[DFT-HSE06] orthorhombic Mo4O11 [Pnma]: highest magnetic moment on any atom = 0.15 μB, μ_0M_s = 0.02 T
[DFT-HSE06] HoSc(BO3)2 [R-3]: atomic volume = 10.8 Å3/atom
[DFT-r2SCAN] SrGa2 [P6/mmm], (0001) slab: surface energy = 1.08 J/m²
[DFT-r2SCAN] Rh2SnBi [P-6m2], (11-20) slab: E_vac − EF = 4.43 eV